{"formula": "In2Ga2AsSb3", "sg": "#25", "case": "-2% biaxial strain in the (100) plane", "xc": "PBEsol", "remark": "without LO-TO splitting", "top zone-centre optical mode [cm-1]": 220}